Cd3MgS4 (space group P-43m) by an optimally tuned hybrid (PBE-based) => tuned share of exact exchange at short range 32.1 %, spread of the Wannier function that it's tuned on 2.62 Å²